DFT results

* N on O's site in amorphous InGaZnO4, mean over 3 sites with 1 In + 2 Ga + 1 Zn around the replaced O: DFT-HSE06 (remark: a learned potential made the glass; not checked against measurements, and a related check on crystals missed; a single hole may be bound too weakly) donor ionization energy (0/+) 0.75 eV, charge-state transition level (-/0) under the CBM 1.09 eV, charge-state transition level (0/+) referenced to the VBM 1.73 eV, acceptor ionization energy (-/0) 1.38 eV